Relaxed structures from a DFT study of one Zr atom on free-standing monolayer 1T-TiS2 with one S vacancy in the upper face

They can include metastable forms and reference structures, such as a clean host or a free molecule. Learned potentials proposed many of the starting structures, and made any amorphous part.

A slab (S31Ti16Zr, net moment 2 μB), relaxed in r2SCAN+rVV10:
48
Lattice="13.645 0 0 -6.8225 11.8169 0 0 0 17" pbc="T T F"
S 6.884 7.499 6.228
S 3.358 7.559 6.288
S 5.078 10.755 6.25
S -3.334 7.81 6.524
S -0.011 7.804 6.535
S -1.707 10.846 6.522
S 1.686 10.944 6.51
S -5.101 10.963 6.494
S 6.741 2.043 6.58
S 3.495 2.073 6.551
S 5.111 4.795 6.587
S 8.611 4.754 6.745
S 1.629 4.803 6.754
S -1.66 4.736 6.887
S -0.119 1.795 7.276
Ti 6.899 9.47 7.277
Ti 3.367 9.497 7.375
S 10.437 1.624 7.701
Ti 8.151 0.976 7.947
Ti 2.027 1.123 7.918
Ti 5.168 6.768 7.865
Ti 8.604 6.83 7.936
Ti -3.404 9.836 7.87
Ti -0.011 9.794 7.908
Ti 5.1 0.966 8.039
Ti 1.667 6.841 8.009
Ti -1.678 6.957 8.021
Ti 6.777 3.98 8.137
Ti 3.481 4.024 8.168
Ti 10.258 4.176 8.331
Ti 0.119 4 8.39
Zr 12.226 0.052 8.491
S 5.163 9.151 8.946
S 8.338 8.966 9.102
S 1.897 8.953 9.173
S 3.47 6.029 9.413
S 6.81 6.02 9.392
S -1.725 8.92 9.364
S -3.467 11.738 9.402
S 5.111 2.932 9.518
S -0.018 11.723 9.451
S 1.837 2.885 9.591
S -3.439 6.139 9.562
S 0.061 6.076 9.557
S 8.382 2.91 9.68
Ti 10.415 1.844 10.058
S -1.67 3.418 10.098
S 4.414 11.714 10.772

A slab (S31Ti16Zr), relaxed in r2SCAN+rVV10:
48
Lattice="13.645 0 0 -6.8225 11.8169 0 0 0 17" pbc="T T F"
S 3.399 7.558 5.976
S -3.362 7.824 6.224
S -0.008 7.847 6.228
S 6.871 7.802 6.191
S -1.679 10.879 6.209
S 1.768 11.039 6.25
S 6.818 2.075 6.305
S 5.072 4.822 6.308
S -5.069 10.962 6.269
S 3.362 1.982 6.361
S 5.141 10.907 6.41
S 1.522 4.78 6.5
S 8.644 4.808 6.519
S -1.645 4.716 6.689
Ti 3.362 9.491 7.085
Ti 7.018 9.726 7.494
Ti 5.145 6.76 7.63
Ti 8.592 6.913 7.648
Ti -3.299 9.796 7.614
Ti 0.025 9.85 7.566
Ti 5.117 1 7.714
Ti 8.235 1.059 7.724
Ti 1.724 6.874 7.651
Ti -1.683 7.063 7.736
S 10.601 1.632 7.792
Ti 3.365 3.902 7.817
Ti 6.734 4.027 7.832
Ti 2.039 0.826 7.931
Ti 10.271 4.229 8.163
Ti 0.026 4.32 8.29
S 5.022 8.925 8.887
S 1.89 9.002 8.868
Zr 4.847 11.428 8.92
S -5.092 8.874 9.048
S 3.44 5.955 9.101
S 6.796 6.027 9.127
S -1.615 8.977 9.106
S 0.027 11.792 9.14
S 1.648 2.853 9.211
S 5.056 2.954 9.205
S -3.22 11.699 9.23
S -3.451 6.207 9.306
S 0.085 6.291 9.35
S -6.509 11.664 9.296
S 8.306 3.04 9.441
S -1.684 3.575 9.988
Ti 10.271 2.108 10.101
S 10.483 0.082 11.024

A slab (S31Ti16Zr, net moment 1 μB), relaxed in r2SCAN+rVV10:
48
Lattice="13.645 0 0 -6.8225 11.8169 0 0 0 17" pbc="T T F"
S 5.009 10.402 6.644
S 6.817 7.769 6.91
S -3.431 7.903 6.928
S -1.694 10.917 6.923
Zr 12.933 0.583 7.016
S 6.905 2.027 7.026
S 3.404 7.765 7.013
S 0.008 7.893 6.98
S 1.752 10.881 7.001
S -5.24 11.125 6.957
S 3.361 2.038 7.121
S 5.127 4.875 7.093
S 8.617 4.89 7.078
S 1.619 4.858 7.249
S 10.719 1.92 7.323
S -1.568 4.903 7.252
Ti 6.793 9.656 8.276
Ti -3.436 9.92 8.291
Ti -0.059 9.864 8.307
Ti 5.236 1.03 8.403
Ti 8.495 6.942 8.407
Ti -1.775 7.1 8.384
Ti 3.307 9.71 8.43
Ti 8.438 0.893 8.488
Ti 6.895 3.927 8.505
Ti 5.121 6.808 8.471
Ti 1.746 6.979 8.458
Ti 3.465 3.986 8.591
Ti 10.254 4.206 8.607
Ti 2.031 1.019 8.712
Ti 0.025 4.356 8.93
S 13.418 0.199 9.408
Ti 11.381 1.371 9.467
S -5.127 8.949 9.725
S 1.62 8.889 9.841
S 5.143 8.92 9.769
S -1.738 8.989 9.78
S 8.625 2.928 9.881
S 5.2 2.952 9.916
S 6.855 5.943 9.87
S 3.444 5.97 9.94
S -3.424 6.112 9.913
S -3.268 11.759 9.919
S -0.03 11.789 9.857
S 1.691 2.953 9.987
S -0.008 6.24 10.068
S 3.134 11.586 10.121
S -1.687 3.378 10.356

A slab (S31Ti16Zr, net moment 2 μB), relaxed in r2SCAN+rVV10:
48
Lattice="13.645 0 0 -6.8225 11.8169 0 0 0 17" pbc="T T F"
S -0.04 2.062 6.608
S 3.504 2.055 6.557
S 5.18 4.921 6.622
S 1.611 4.973 6.606
S 3.307 7.746 6.563
S 6.67 2.019 6.753
S 6.801 7.81 6.77
S -0.193 7.933 6.812
S 8.513 4.914 6.88
S -1.874 4.957 6.875
S -3.532 7.913 6.888
S -5.289 10.817 6.87
S -1.88 10.839 6.921
S 4.977 10.849 6.869
S 1.622 10.906 6.908
S 10.217 1.881 7.118
Ti 1.797 1.143 7.776
Ti 3.42 4.038 7.924
Ti 3.294 9.498 7.919
Ti 12.188 1.06 8.101
Ti -0.05 4.097 8.077
Ti 5.079 6.758 8.132
Ti 1.542 6.851 8.101
Ti 8.16 1.137 8.151
Ti 6.653 9.651 8.155
Ti 4.98 1.046 8.254
Ti 6.714 4.005 8.268
Ti 10.059 3.987 8.315
Ti -1.797 6.94 8.293
Ti 8.471 6.886 8.348
Ti -3.548 9.801 8.312
Ti -0.097 9.899 8.261
S 1.792 3.165 9.392
S 3.321 5.898 9.462
S 4.883 8.726 9.499
S 1.678 8.857 9.531
S 4.963 3.033 9.572
S -0.064 5.933 9.615
S 6.712 0.047 9.674
S 2.963 0.178 9.694
S 8.427 2.926 9.705
S 6.7 5.929 9.676
S 10.169 5.888 9.747
S -1.824 8.917 9.71
S 8.336 8.889 9.692
S -1.414 2.796 9.78
S 5.961 11.405 9.932
Zr 0.685 1.299 10.443

A slab (S31Ti16Zr, net moment 1 μB), relaxed in r2SCAN+rVV10:
48
Lattice="13.645 0 0 -6.8225 11.8169 0 0 0 17" pbc="T T F"
S 4.938 10.523 5.676
S -5.027 10.765 6.032
S 3.24 7.597 6.087
S 3.528 2.096 6.214
S 6.82 7.627 6.169
S 6.766 2.084 6.439
S 5.029 4.855 6.393
S -3.484 7.76 6.39
S -0.162 7.849 6.426
S -1.713 10.861 6.355
S 1.616 11.045 6.421
S 1.411 4.832 6.605
S 8.603 4.775 6.656
S -1.794 4.704 6.83
Ti 6.577 9.791 7.014
Ti 3.348 9.594 7.131
Ti 2.023 0.864 7.422
S 10.484 1.598 7.594
Ti 5.073 6.795 7.692
Ti -3.423 9.802 7.657
Ti 5.005 1.038 7.807
Ti 3.312 3.939 7.846
Ti 8.436 6.82 7.813
Ti 1.619 6.91 7.767
Ti -0.037 9.895 7.75
Ti 8.167 1.169 7.938
Ti -1.844 7.019 7.918
S 13.397 0.322 7.971
Ti 6.675 4.017 7.977
Ti 10.108 3.986 8.379
Ti -0.139 4.236 8.382
S 5.012 9.131 8.717
S 1.837 8.963 8.966
S 8.251 9.024 9.032
S 1.564 2.71 9.07
S 3.36 5.964 9.165
S -1.775 8.975 9.23
S -3.471 11.8 9.188
S 4.93 2.965 9.299
S 6.67 6.062 9.271
S -0.085 11.8 9.29
S 10.057 6.11 9.447
Ti 11.874 1.27 9.497
S 8.257 2.978 9.529
S -0.006 6.206 9.465
Zr -5.822 11.288 9.872
S -1.763 3.498 10.051
S 12.84 0.193 11.324

A slab (S31Ti16Zr, net moment 2 μB), relaxed in r2SCAN+rVV10:
48
Lattice="13.645 0 0 -6.8225 11.8169 0 0 0 17" pbc="T T F"
S 3.567 2.085 6.762
S 6.741 2.086 6.771
S 3.295 7.671 6.84
S 0.015 1.991 6.864
S 1.639 4.887 6.922
S 5.08 4.905 6.908
S 10.193 1.939 6.999
S -1.808 4.956 6.978
S 8.482 5.004 7.015
S -0.132 7.841 6.969
S -1.802 10.807 6.962
S 1.673 10.838 6.968
S 6.737 7.825 7.09
S -3.562 7.927 7.111
S 4.9 10.82 7.106
S -5.4 10.871 7.693
Ti 8.22 1.131 8.135
Ti 1.948 1.311 8.099
Ti 12.021 1.177 8.205
Ti 3.202 9.452 8.167
Ti 5.115 1.055 8.288
Ti -0.071 4.001 8.363
Ti 3.445 4.023 8.366
Ti 6.755 3.998 8.395
Ti 10.144 3.968 8.421
Ti 5.028 6.739 8.422
Ti 1.535 6.751 8.359
Ti -1.782 6.887 8.405
Ti -3.261 9.812 8.444
Ti 0.018 9.84 8.363
Ti 8.424 6.826 8.548
Ti 6.308 9.613 8.506
S 6.86 0.044 9.699
S 8.474 2.86 9.743
S 3.552 0.173 9.827
S 1.644 2.883 9.753
S 11.879 2.927 9.766
S 5.084 2.975 9.768
S 3.264 5.83 9.825
S -0.118 5.891 9.835
S 1.616 8.804 9.771
S 6.721 5.859 9.904
S 10.17 5.869 9.873
S 4.744 8.667 9.881
S -1.733 8.87 9.879
S 8.351 8.827 10.097
S 5.779 11.672 10.145
Zr -5.515 11.224 10.238

A slab (S31Ti16Zr, net moment 2 μB), relaxed in r2SCAN+rVV10:
48
Lattice="13.645 0 0 -6.8225 11.8169 0 0 0 17" pbc="T T F"
S 6.792 7.203 6.484
S 3.329 7.693 6.824
S 5.178 10.646 6.765
S 1.71 10.855 6.923
S 6.834 1.955 7.043
S 5.109 4.643 7.005
S -3.437 7.931 6.991
S -0.035 7.866 6.973
S -1.726 10.873 7.011
S 3.477 2.016 7.092
S 8.545 4.823 7.055
S 1.591 4.777 7.23
S -5.268 11.083 7.153
S 10.28 2.104 7.27
S -1.625 4.895 7.281
Ti 6.938 9.2 7.435
Ti 3.383 9.676 8.102
S -0.342 1.649 8.185
Ti 5.11 6.692 8.187
Ti 8.396 0.936 8.373
Ti 8.534 6.778 8.377
Ti 1.691 6.869 8.379
Ti 0.012 9.805 8.389
Ti -3.373 9.866 8.394
Ti 5.21 0.952 8.534
Ti -1.716 7.013 8.456
Ti 2.034 1.178 8.562
Ti 6.823 3.87 8.562
Ti 3.458 4.004 8.615
Ti 10.16 4.279 8.626
Ti -0.046 4.123 8.913
Zr 6.142 11.114 9.041
Ti 11.23 1.788 9.287
S 5.309 8.76 9.338
S 8.227 9.045 9.504
S 1.804 8.865 9.723
S 6.789 5.908 9.776
S 3.454 5.997 9.822
S -1.733 8.982 9.846
S 8.641 2.831 9.935
S 3.693 11.519 9.871
S 0.082 11.747 9.894
S 5.192 2.927 9.979
S 0.023 6.15 10.013
S -3.497 6.216 9.969
S -3.421 11.804 9.953
S 1.815 2.986 10.084
S -1.808 3.585 10.516

A slab (S31Ti16Zr, net moment 2 μB), relaxed in r2SCAN+rVV10:
48
Lattice="13.645 0 0 -6.8225 11.8169 0 0 0 17" pbc="T T F"
S 5.039 10.221 6.377
S 6.903 7.47 6.739
S 3.421 7.525 6.825
S 1.667 10.852 6.828
S -3.362 7.925 7.042
S 0.028 7.858 6.979
S 6.839 1.975 7.141
S -1.799 10.917 7.063
S 5.162 4.682 7.154
S 8.643 4.824 7.223
S -5.762 11.461 7.2
S 1.609 4.755 7.344
S 3.265 1.962 7.369
S -1.524 4.938 7.396
S 10.62 2.143 7.529
Zr 12.212 0.308 7.858
Ti 6.815 9.351 7.895
Ti 3.389 9.635 8.02
Ti 0.038 9.855 8.316
Ti 8.46 0.832 8.412
Ti 5.109 6.654 8.379
Ti 8.615 6.849 8.442
Ti 1.779 6.975 8.379
Ti -1.658 7.126 8.506
Ti -3.256 9.799 8.534
Ti 5.175 0.981 8.602
Ti 3.411 3.893 8.727
Ti 6.904 3.867 8.653
Ti 10.36 4.335 8.787
Ti 1.824 1.022 9.009
Ti 0.062 4.4 9.104
S 5.224 8.83 9.473
S 8.371 9.001 9.602
S 3.523 11.432 9.568
S 1.784 8.888 9.705
Ti 10.949 1.816 9.94
S 6.851 5.91 9.873
S 3.497 6.015 9.919
S -1.616 9.014 9.943
S 0.102 11.743 9.901
S -0.373 0.768 10.017
S 8.722 2.791 10.036
S 5.216 2.909 10.069
S -3.433 6.276 10.062
S 0.124 6.337 10.139
S -3.376 11.73 10.101
S 1.774 3.1 10.256
S -1.696 3.745 10.623
